ωB97M-V/SMD//B3LYP-D4 gives the first transition state in the aqueous cleavage of the B-F bond of [B(OH)3-F]⁻ by OH⁻ (3 further explicit waters, etchant at 1 mol/L, dissociative path; at this point: B-F breaks) (remark: continuum solvation is poor at so high a charge) a B-F Wiberg bond order (bond to the leaving group) of 0.27, an IAO charge on the central B atom of 0.91 e and a leaving F atom charge (IAO) of -0.64 e.